Computed values

Formula & Case & Method & Remark & C 1s XPS peak shift in binding energy, referenced to the C site bonded to 3 H and N in the gas-phase TDMASn precursor [eV] \\
\hline
SiO$_{2}$(101) (α-cristobalite, 4.9 Si–CH$_{3}$ nm⁻²) & C atom (in C2H6N; bonded to 3 H and N; 0.2 Å above the adsorbate-free surface's top heavy atom; one of 2 alike) of reacted Sn(NMe2)4 (split into C7H21N3Sn (with CH3 from the slab, with no bond to the surface) and C2H6N (on Si)), adsorbed at an areal density of 0.61/nm² & PBEsol ΔSCF on r²SCAN+rVV10 geometries & not checked against measurements; other products may be lower & -0.99 \\